DFT results

Compound	Space group	Functional	α_direct at λ = 589 nm [per μm]	Limiting efficiency of a 0.5-micrometre-thick solar cell based on the direct absorption spectrum [%]
rock-salt YN	Fm-3m	r²SCAN shifted to the HSE06 gap	18	19.5
half-Heusler TiIrAs	-	r²SCAN shifted to the HSE06 gap	4.8	28.8
KNaCaSn	F-43m	r²SCAN shifted to the HSE06 gap	43	21.7
HgIn₂S₄ thiospinel	-	r²SCAN shifted to the HSE06 gap	4.8	22.3
PdSnS	P213	r²SCAN shifted to the HSE06 gap	46	6.0
NaCl-type TmN	-	r²SCAN shifted to the HSE06 gap	18	17.2
double perovskite Ba₂GdRuO₆	-	r²SCAN shifted to the HSE06 gap	0.00	4.9
Tl₂YNpO₆	Fm-3m	r²SCAN shifted to the HSE06 gap	3.2	25.1
Y₃Au₃Bi₄	I-43d	r²SCAN shifted to the HSE06 gap + spin-orbit coupling	69	15.4
ordered Rb₀.₂₅Na₀.₇₅PaS₃	Im-3	r²SCAN+rVV10 shifted to the HSE06 gap	0.00	8.3
Cd2Sb2O7	Fd-3m	r²SCAN shifted to the HSE06 gap	0.00	3.0
UO₃	Pm-3m	r²SCAN shifted to the HSE06 gap + spin-orbit coupling	0.00	1.3